## RhNiCu$_{2}$ in I$\bar{4}$m2, no. 119, (100) facet, thickness t = 5.5 Å
HSE06 hybrid DFT results
net spin moment: 0.49 μ_B/atom

## CsMnBr$_{3}$ in P6$_{3}$/mmc, no. 194
r2SCAN+SOC results
remark: not the ground state
net spin moment: 1.00 μ_B/atom

## CaV$_{3}$O$_{8}$ in C2/m, no. 12, (110) facet, thickness t = 9.3 Å
vdW-DF2 results
net spin moment: 0.08 μ_B/atom

## MnSnS$_{4}$ in P2/m, no. 10, two-dimensional crystal, 1L
DFT-LDA results
net spin moment: 0.49 μ_B/atom

## GdCuGa3 in I4mm
PBEsol+SOC results
net spin moment: 1.39 μ_B/atom

## NpS$_{2}$ in P4/nmm, no. 129, (001) facet, thickness t = 22.4 Å
DFT (PBEsol) results
net spin moment: 1.17 μ_B/atom

## γ-LiFeO$_{2}$ in I4$_{1}$/amd, no. 141, (001) facet, thickness t = 8.1 Å
DFT-LDA results
net spin moment: 0.94 μ_B/atom

## rutile VO$_{2}$ in P4$_{2}$/mnm, no. 136
DFT-LDA results
net spin moment: 0.33 μ_B/atom

## HfNbMnCo in F$\bar{4}$3m, no. 216
r2SCAN meta-GGA results
net spin moment: 0.29 μ_B/atom

## LiVSi$_{2}$O$_{6}$ clinopyroxene in C2/c, no. 15
DFT (PBEsol) results
net spin moment: 0.20 μ_B/atom

## PdCrO$_{4}$ in I4$_{1}$md, no. 109
r2SCAN+rVV10 results
net spin moment: 0.33 μ_B/atom

## Pt4NiCu5 in C2/m, (110) surface, 10.9 Å film
optPBE-vdW results
net spin moment: 0.07 μ_B/atom

## Ti$_{3}$MnO$_{8}$ in Cm, no. 8
DFT-LDA results
net spin moment: 0.25 μ_B/atom

## Hf5Fe4Al in P4/mmm, (110) surface, 8.8 Å film
HSE06 hybrid DFT results
net spin moment: 0.36 μ_B/atom

## CoAgCu in C2/m
r2SCAN+rVV10 results
net spin moment: 0.61 μ_B/atom

## Ni$_{3}$Pt$_{4}$In in Pmmm, no. 47
r2SCAN meta-GGA results
net spin moment: 0.44 μ_B/atom

## ZrTi4Co in P4/mmm, (110) surface, 6.3 Å film
r2SCAN meta-GGA results
net spin moment: 0.32 μ_B/atom

## Y2Co2Ga in Cmmm, (100) surface, 5.6 Å film
HSE06 hybrid DFT results
net spin moment: 0.45 μ_B/atom

## Co$_{2}$Ag$_{3}$Al$_{3}$ in Cm, no. 8
HSE06 hybrid DFT results
net spin moment: 0.39 μ_B/atom

## MnPd$_{2}$Ga, thin film exposing the (100) face, ~8 Å thick ({110} of the parent tetragonal lattice), outermost Ga replaced by Al
HSE06 hybrid DFT results
net spin moment: 1.19 μ_B/atom

## EuCdSn in P6$_{3}$mc, no. 186, (10$\bar{1}$0) facet, thickness t = 12.7 Å
DFT (PBEsol) results
net spin moment: 2.37 μ_B/atom

## CoAgCu$_{4}$ in P4mm, no. 99, (110) facet, thickness t = 3.7 Å
HISS results
net spin moment: 0.33 μ_B/atom

## Fe$_{3}$Ir in Pmmn, no. 59, (100) facet, thickness t = 6.0 Å
r2SCAN meta-GGA results
net spin moment: 2.49 μ_B/atom

## Fe8Ga in I4/mmm
r2SCAN+rVV10 results
net spin moment: 2.30 μ_B/atom